Computed values

Formula	Space group	Theory	Computed bandgap energy [eV]
Ba3Se2S	P-3m1	HSE06	2.9